Simulation summary

When As substituting for Ge (site 1 of 3) in La2Ni3PtGe4 (C222) (1 in 12) is calculated with r2SCAN, the substitution energy is -0.4 eV.

We ran r2SCAN on a substitutional arsenic impurity at the silicon site (AsSi) (site 1 of 3) in orthorhombic NbTi5Si6 (Immm, #71) (sublattice concentration 1/12) and found that its substitution energy is 0.0 eV.

When a substitutional calcium impurity at the zirconium site (CaZr) in rock salt ZrN (Fm-3m, #225) (sublattice concentration 1/27) is calculated with PET-OMat-S (machine-learned potential), the substitution energy is 0.9 eV.

When a substitutional nitrogen impurity at the oxygen site (NO) in orthorhombic SrScPO (Pmc2_1, #26) (sublattice concentration 1/8) is calculated with r²SCAN+D3(BJ), the substitution energy is 4.9 eV.

We ran PBEsol on Al substituting for Fe in bcc Fe (Im-3m) (1 in 32) and found that its substitution energy is -0.8 eV.

When a substitutional lithium impurity at the magnesium site (LiMg) (site 1 of 3) in orthorhombic Mg3Zr2Ga3 (Pmmm, #47) (sublattice concentration 1/12) is calculated with r²SCAN-L (remark: doubtful: it includes the strain energy of another functional's geometry), the substitution energy is -0.1 eV.

When a substitutional sulfur impurity at the phosphorus site (SP) in rhombohedral La8As3P3N (R-3m, #166) (sublattice concentration 1/6) is calculated with r2SCAN, the substitution energy is -1.4 eV.

We ran r²SCAN+SOC on a substitutional lanthanum impurity at the zirconium site (LaZr) in monoclinic Rb2Ag2ZrS2Se2 (C2, #5) (sublattice concentration 1/4) (remark: doubtful: it includes the strain energy of another functional's geometry) and found that its substitution energy is 1.6 eV.

We ran optB88-vdW on a substitutional gallium impurity at the tin site (GaSn) (site 1 of 2) in orthorhombic Ni6AuIn3Sn2 (Pmm2, #25) (sublattice concentration 1/4) (remark: doubtful: it includes the strain energy of another functional's geometry) and found that its substitution energy is -0.1 eV.

When a substitutional ruthenium impurity at the iridium site (RuIr) in monoclinic IrN2 (P2_1/c, #14) (sublattice concentration 1/12) is calculated with PET-OMat-S (machine-learned potential) (remark: doubtful: the cell isn't fully relaxed), the substitution energy is -0.1 eV.

When a substitutional silicon impurity at the oxygen site (SiO) (next to 1 Ti) in monoclinic BaTiO3 (Pm, #6) (sublattice concentration 1/18) is calculated with PBEsol, the substitution energy is 9.6 eV.

When a substitutional lead impurity at the aluminum site (PbAl) in cubic Laves phase LaAl2 (Fd-3m, #227) (sublattice concentration 1/32) is calculated with rev-vdW-DF2 (remark: doubtful: it includes the strain energy of another functional's geometry), the substitution energy is 0.5 eV.

When a substitutional scandium impurity at the niobium site (ScNb) (site 1 of 5) in monoclinic TiNb10 (C2/m, #12) (sublattice concentration 1/30) is calculated with r2SCAN, the substitution energy is 0.5 eV.

When a substitutional sulfur impurity at the tellurium site (STe) (site 3 of 7) in monoclinic Cd7ZnSeTe7 (Cm, #8) (sublattice concentration 1/21) is calculated with HSE06 (remark: doubtful: it includes the strain energy of another functional's geometry), the substitution energy is -0.2 eV.

We ran HSE06 on Pb substituting for Sn in K2NbSnO6 (Fm-3m) (1 in 4) and found that its substitution energy is 3.1 eV.

When a substitutional arsenic impurity at the sulfur site (AsS) in cubic Ag4TeO4S (P2_13, #198) (sublattice concentration 1/4) is calculated with PBEsol, the substitution energy is 1.8 eV.